Calculated properties

With RPBE//rev-vdW-DF2, we obtain for RhF2 adsorbed on the Rh (111) facet (remark: the same calculation in rev-vdW-DF2 missed its lab check) a formation energy (against Rh(s), HF(g) and H2(g)) of 1.37 eV.

With rev-vdW-DF2, we obtain for an adatom of C on free-standing monolayer InSe (remark: the same atoms are lower as another defect; such values missed their lab check) a transition level above valence band (0/-1) of 1.58 eV, a transition level below conduction band (0/-1) of -0.12 eV and a transition level relative to the vacuum level (0/-1) of -4.57 eV.